First-principles data

At the LDA level, monoclinic Sn2GeZnO4 in Pm, No. 6 shows an alloy formation enthalpy from the Pm parent compounds Sn3ZnO4 and Ge3ZnO4 of 6.525 meV per atom and a harmonic mean of the directional hole effective masses of 0.615 m_e.